## Be$_3$P$_2$ (beryllium phosphide) in I-42d
r2SCAN+rVV10 results
incompressibility: 95 GPa

## Sc$_2$S$_3$ (scandium(III) sulfide) in C2/m
r²SCAN results
incompressibility: 62 GPa

## LaBiO$_2$Se in Cmcm
r²SCAN results
incompressibility: 80 GPa

## YScTe6 in Amm2
r2SCAN+rVV10 results
incompressibility: 47 GPa